DFT results

We ran r2SCAN meta-GGA on glide on (111) with slip vector 1/2[1-10] in silicon carbide [F-43m, #216] (glide-set plane) (remark: not checked against measurements) and found that its unstable stacking-fault energy, relaxed only along the normal is 9350 mJ/m², its normalized displacement at the GSFE curve maximum, with atoms relaxed only normal to the fault plane is 0.5 and its peak restoring shear stress from the GSFE curve, normal-only relaxation is 114.38 GPa. We ran HSE06 on r2SCAN geometries on slip by 1/6[11-2] on (111) in AlSb [F-43m] (in the glide set, with 2×10²⁰ free holes per cm³) (remark: not checked against measurements) and found that its unstable stacking-fault energy, relaxed only along the normal is 1052 mJ/m² and its GSFE at full slip (normal relaxation only) is 24.7 mJ/m². We ran PBEsol on r2SCAN geometries on slip by 1/2[110] on (001) in AlN [F-43m] (between atomic planes 1.09 Å apart) (remark: not checked against measurements) and found that its unstable stacking fault energy γ_usf with in-plane relaxation also allowed is 4658 mJ/m².